Calculated properties

low-density amorphous InGaZnO₄ (5.53 g/cm³), Zn atom (bonded to 5 O at 1.94 to 2.18 Å), defect-free, melt-quenched sample 5 by r2SCAN with semicore states (remark: such values missed their lab check; a learned potential made the glass; the sign means little, as η is near 1) → ⁶⁷Zn C_Q -20.4 MHz